Simulation summary

Compound, Symmetry, Functional, Result
Sr2RhH2, I4/mmm, DFT-PBEsol, crystal density 4.40 g cm⁻³; DOS(EF) 0.38 per eV per atom
C₂O₆Y₂, C2/m, DFT-r2SCAN, crystal density 4.20 g cm⁻³; energy above the convex hull of competing phases 104 meV/atom; crystal binding energy relative to isolated atoms 6.65 eV atom⁻¹
C₇Th₂, P3̄m1, DFT-r2SCAN, crystal density 7.77 g cm⁻³; energy above the convex hull of competing phases 213 meV/atom; crystal binding energy relative to isolated atoms 7.29 eV atom⁻¹; DOS(EF) 0.43 per eV per atom
Ba₂Pt, P3̄m1, DFT-PBEsol, crystal density 6.08 g cm⁻³; DOS(EF) 0.43 per eV per atom